Simulation summary

monoclinic BaSrAl₂As₂ (Pm), V_{Ba}⁰ center, 24-atom cell, chemical potentials of the pure elements by PBE (remark: doubtful: it includes the strain energy of another functional's geometry) => formation enthalpy 2.24 eV
trigonal InAlNSb (P3m1), V_{N}⁰ center, 36-atom cell, chemical potentials of the pure elements by PET-OMAD-S (machine-learned potential) => formation enthalpy 0.69 eV
Al2Au (I4/mcm), neutral Al-on-Au antisite, 24-atom cell, Au-rich by PBE+D3 (remark: doubtful: it includes the strain energy of another functional's geometry) => formation enthalpy 0.82 eV
trigonal GaAl₂Sb₃ (P3m1), V_{Sb}⁰ center (next to 3 Al and 1 Ga), 24-atom cell, chemical potentials of the pure elements by PW91 (remark: doubtful: it includes the strain energy of another functional's geometry) => formation enthalpy 3.15 eV
tetragonal BeSO₄ (I4̄), Beᵢ⁰ center, 30-atom cell, chemical potentials of the pure elements by PBEsol => formation enthalpy 0.15 eV
trigonal Se (P3₂21), Seᵢ⁰ center, 27-atom cell, chemical potentials of the pure elements by SevenNet-l3i5+D3(BJ) (machine-learned potential) => formation enthalpy 0.95 eV
monoclinic TiNbAl₆ (C2/m), Ti_{Al}⁰ center (next to 8 Al, 3 Nb and 1 Ti), 24-atom cell, chemical potentials of the pure elements by PBE (remark: doubtful: it includes the strain energy of another functional's geometry) => formation enthalpy 0.93 eV
In2CS (R3m), neutral O interstitial, 28-atom cell, from the pure elements by WC (remark: doubtful: it includes the strain energy of another functional's geometry) => formation enthalpy -0.39 eV